[rev-vdW-DF2] NH over Ir(111) partly covered by a (2×2) O adlayer of one-quarter monolayer in fcc threefold hollows, molecular adsorption, coverage 0.98 nm⁻²: shortest interfacial N-Ir bond, adsorbate N to substrate Ir = 2.00 angstrom
[rev-vdW-DF2] dissociation of adsorbed SiCl into adsorbed Cl and Si on Mo(110) (remark: not checked against measurements): ΔE of reaction with adsorbates at infinite separation = -0.86 eV
[ωB97M-V//ωB97X-D3(BJ)] gaseous RuF3Cl, name: chlorotrifluororuthenium (remark: a ground state's spin is unsure; spin-contaminated): Cl 3p character of the vertically ionized orbital = 72 %, Ru 4d character of the vertically ionized orbital = 20 %, F 2p character of the vertically ionized orbital = 7 %, RMS radius of the vertically ionized orbital = 1.6 angstrom
[transition-state theory on rev-vdW-DF2//r2SCAN+rVV10] methylated a-SiO2 representing SiOCH, with surface densities of 2.8 nm⁻² for Si-CH3 and 1.4 nm⁻² for OH, RuO4 adsorbed on a full inhibitor layer of acetic acid (bound by AcOH + OH* → C2H3O2* + H2O; 0.7 per nm²), A = 1.45 nm² per cell (remark: not checked against measurements; one patch of a glass that a learned potential made; the slab may have a lower form; with estimated vibrations): Arrhenius parameter Ea of molecular desorption at 250 °C = 0.35 eV, log10 of the rate constant for non-dissociative desorption in s⁻¹ at 150 °C = 11.3, log10 of the rate constant for non-dissociative desorption in s⁻¹ at 250 °C = 12.1, log10 of the rate constant for non-dissociative desorption in s⁻¹ at 350 °C = 12.6
[HSE06 on r2SCAN+rVV10 geometries] 3-layer WS2 with AbA BcB CaC stacking, site order: bottom to top, uppercase = anion (remark: not checked against measurements): ΔV (electrostatic potential averaged over atomic sites, layer 2 − layer 1, counted from the bottom) = -42.4 mV, ΔV (electrostatic potential averaged over atomic sites, layer 3 − layer 2, counted from the bottom) = -54.0 mV
[HISS] N dangling bond bonded to three Ga in the Al2SiO5/GaN(0001) interfacial region, depth 1.2 Å in the GaN, N-polar (000-1) face against Al2SiO5, interface 2 (remark: one site in one model; shallow levels aren't counted): stable charge state at the VBM of GaN = 1 e, q (EF at GaN CBM) = -1 e
[r2SCAN meta-GGA] amorphous In-Ga-Zn oxide (In:Ga:Zn = 2:2:1), O atom (of a hydroxyl; neighbours Zn at 2.01 Å (which has 4 O), In at 2.25 Å (5 O), In at 2.27 Å (6 O); H at 0.989 Å; 0.99 Å from the defect) at interstitial H (charge -1; as a hydroxyl; nearest metals Zn at 2.6 Å, In at 2.7 Å, In at 2.8 Å, In at 3.0 Å and Ga at 3.2 Å) (remark: such values missed their lab check; a learned potential made the glass; metals trap two of the electrons, and in HSE06 such forms are almost never as stable as charge +1; includes a lasting rearrangement of the glass): ¹⁷O NMR quadrupolar coupling parameter C_Q = -4.73 MHz, EFG tensor asymmetry = 0.37
[rev-vdW-DF2] reaction cod* + O* → cyclo[CCH2CH2CHCHCH2CH2CH]* + OH* on Ru(0001), cod: 1,5-cyclooctadiene: TS C···H distance (bond cleavage) = 1.47 angstrom, dTS(H-O), forming bond = 1.27 angstrom, magnitude of the TS imaginary frequency with the slab atoms held fixed = 1477 cm^-1, net Bader charge on the adsorbate in the activated complex = -1.27 e, ZPE correction to the forward barrier = -0.13 eV
[r2SCAN+rVV10] SiMe3F adsorbed on bare W(110), molecular adsorption, coverage 0.88 nm⁻²: deformation energy of the substrate = 0.05 eV, E_def(adsorbate) = 0.06 eV, adsorbate-surface interaction energy relative to the deformed fragments = -0.81 eV, nonlocal dispersion contribution to the adsorption energy = -0.40 eV
[HSE06 ΔSCF on r2SCAN+rVV10 geometries] bare amorphous InGaZnO4, surface Ga atom (bonded to 4 O, and to Cl of the adsorbate; 2.1 Å below the adsorbate-free surface's top heavy atom) beside intact adsorbed HfCl4, coverage 0.86 per nm² (remark: its lab check passed, but had no case like this; one small patch, and a learned potential made the glass): ΔBE(Ga 2p3/2) vs. the substrate peak = 0.60 eV
[LAK] rock-salt SnSb in Fm-3m, r2SCAN lattice parameters and atomic positions (remark: without dispersion, so weakly bound layers or chains may lie too far apart): average Fermi velocity = 15.6 ×10⁵ m/s
[a collision-limit estimate on ωB97M(2)//PBE0-D3(BJ)] the gas-phase reaction CrCl2 → CrCl + Cl (remark: not checked against measurements): upper bound on log10(k∞/s⁻¹) at 200 °C = -26.3, upper bound on log10(k∞/s⁻¹) at 300 °C = -18.9, upper bound on log10(k∞/s⁻¹) at 400 °C = -13.8
[rev-vdW-DF2] elementary step Pt(CH3)(CO)* → Pt(CH3)* + CO* on Si-terminated PtSi(011) (b < a < c setting) (remark: this method puts whole depositions too far uphill; a pose with a barely broken bond is lower): ΔE of reaction with adsorbates at infinite separation = 0.74 eV
[rev-vdW-DF2//r2SCAN+rVV10] amorphous Si3N4 with 4.3 NH2 and 4.3 NH per nm², reaction N-H* + Hf(OtBu)4 → N-Hf(OtBu)3* + tBuOH (Hf(OtBu)4 = tetrakis(tert-butoxo)hafnium) at a full inhibitor layer of butanal (bound by butanal → C4H8O*; 0.9 per nm²), 1.16 nm² cell (remark: not checked against measurements; an unconfirmed saddle; crowded by its periodic images; its edge-sharing tetrahedra may be unusually reactive; one patch of a glass that a learned potential made; the slab has a lower form): activation barrier from the adsorbed state = 0.80 eV
[HSE06 hybrid DFT] monoclinic ZrO2 in P21/c, Bi on Zr's site (remark: this method missed its lab check): most positive thermodynamically stable charge state = 1 e, lowest stable defect charge state = -1 e
[scalar-relativistic CCSD(T)] isolated Zr⁰–Nb⁰ atom pair, lowest electronic state found, relative to the separated-atom limit (remark: not checked against measurements): interatomic potential at 1.8 Å = -1.228 eV
[harmonic transition-state theory on rev-vdW-DF2] reaction Mo(N(CH3)2)* → Mo* + N(CH3)2* on Mo/N-terminated β-Mo2N(001) (remark: this method missed its lab check on barriers): lg(k_fwd/s⁻¹) at 200 °C = 5.0, lg(k_fwd/s⁻¹) at 300 °C = 6.4, lg(k_fwd/s⁻¹) at 400 °C = 7.4, log10 of the site-normalized backward rate constant in s⁻¹ at unit coverages, 300 °C = 10.5
[optB88-vdW//rev-vdW-DF2] reaction AlCpI* → Al(Cp)* + I* on Al/Rh-terminated RhAl(110) (remark: this method puts whole depositions too far uphill): ΔE of reaction with adsorbates at infinite separation = -0.66 eV
[CCSD(T)//ωB97X-D3(BJ)] bimolecular gas-phase exchange ZnCl2 + BH3 → ZnHCl + BH2Cl (remark: not checked against measurements): ΔrH(298 K) = 18.7 kJ/mol
[rev-vdW-DF2//r2SCAN+rVV10] OH-terminated amorphous Al2O3 (7.2 OH nm⁻²), reaction C6H5O* + H* → phenol at a full inhibitor layer of phenol (bound by phenol + OH* → C6H5O* + H2O; 3.6 per nm²), A = 1.11 nm² per cell (remark: r2SCAN+rVV10 missed its lab check on layers' densities and losses; one patch of a glass that a learned potential made; the slab has a lower form): energy barrier = 0.51 eV, reaction energy with products adsorbed = 0.25 eV, overall reaction energy to the desorbed, non-interacting products = 1.00 eV, energy of desorption of the volatile product = 0.75 eV
[PBE0-D3(BJ) on r2SCAN+rVV10 geometries] organosilicate glass (SiCOH) with CH2 as a quarter of its bridges (modelled as Si32C16O48H32), reaction Si-C + HCl → Si-Cl + H-C of one molecule with one Si-C bond, at one 1.85 Å bond picked as typical, with the attacked Si bonded to 2 O and 2 C, and the leaving C to 2 H and 2 Si at angles of 110°, 110° and 111° to the bond (remark: not checked against measurements; the glass is a bond-switching model): initial-state energy (molecule next to the bond) referenced to the free gas and the bare glass = -0.51 eV
[B2GP-PLYP-D3(BJ)//ωB97X-D3(BJ)] gaseous ReMe3, name: trimethylrhenium: vertical ionization energy = 6.56 eV
[rev-vdW-DF2 with spin-orbit coupling] antiparallel bilayer of CdI2-type ZnCl2 on H-MoTe2 in AbA BaC stacking, registry given bottom first, anions in caps, strained to a shared lattice constant a (remark: not checked against measurements): valence-band maximum (VBM) at K vs. vacuum above the slab = -4.850 eV, proportion of the valence-band-edge state localised in layer 1 from the bottom = 100 %, proportion of the valence-band-edge state localised in layer 2 from the bottom = 0.00 %, CB edge position (K point) vs. top vacuum level = -3.857 eV, layer-resolved CBM weight (layer 1, numbered bottom to top) = 100 %, layer-resolved CBM weight (layer 2, numbered bottom to top) = 0.00 %
[HSE06+rVV10 on r2SCAN+rVV10 geometries] one Pt atom on free-standing graphene with a single C vacancy, at 4% biaxial tension (remark: not checked against measurements; leaving the opening costs more): cross-layer diffusion barrier starting at the landing site = 1.54 eV